According to r²SCAN+U, Li4CoPdO6 in C2 has a mean spins with what they induce (Co) of 1 μB.
At the r²SCAN level, BCaNi₂ in No. 180 shows an electrons per atom (filled shells, Ni 3d) of 8.9, a band centre from the Fermi level (filled shells, Ni 3d) of -1.98 eV, an electrons per atom (filled shells, B 2p) of 2.8 and a band centre from the Fermi level (filled shells, B 2p) of -3.11 eV.